* Sc2O2S (P-3m1), -1.5% biaxial strain in the (0001) plane: DFT-r2SCAN (0001) out-of-plane strain 1.194 %
* rhombohedral ordered Al0.5Ga0.5N (R3m, #160), +1.6% biaxial strain in the (0001) plane: DFT-r2SCAN (0001) out-of-plane strain -0.609 %
* trigonal GaAl2PAs2 (P3m1, #156), +1.2% biaxial strain in the (0001) plane: DFT-r2SCAN (0001) out-of-plane strain -0.562 %
* trigonal MgZn5S4Se2 (P3m1, #156), -1% biaxial strain in the (0001) plane: DFT-r2SCAN (0001) out-of-plane strain 0.616 %
* hexagonal TiPdGe (P-62m, #189), +2.4% biaxial strain in the (0001) plane: DFT-r2SCAN (0001) out-of-plane strain -3.224 %
* trigonal Mg2PbS3 (P-3m1, #164), +2% biaxial strain in the (0001) plane: DFT-r2SCAN (0001) out-of-plane strain -1.342 %
* trigonal In2AlN3 (P-3m1, #164), +2.4% biaxial strain in the (0001) plane: DFT-r2SCAN (0001) out-of-plane strain -1.009 %
* rhombohedral VS2 (R-3m, #166), +0.8% biaxial strain in the (0001) plane: r2SCAN+D3(BJ) (0001) out-of-plane strain 0.491 %